Computed values

| Compound | Symmetry | Case | Method | Result |
|---|---|---|---|---|
| BiSbSeTe2 | R3m | free-standing 2D crystal, 1 ML | PET-OMat-S+D3(BJ) (machine-learned potential) | formation energy from the elements -0.1 eV per atom |
| Li2AgSn(110) | Fm-3m | d_slab = 6.9 Å | PET-OMat-S (machine-learned potential) | surface formation energy 0.6 J m⁻² |
| NiSi2 | Fm-3m | (111) surface, 6.2 Å film | PBEsol | surface formation energy 1.3 J m⁻² |
| ordered MoSe0.5Te1.5 | P3m1 | - | rev-vdW-DF2 | cell length a 3.476 Å; unit cell dimension c 13.78 Å |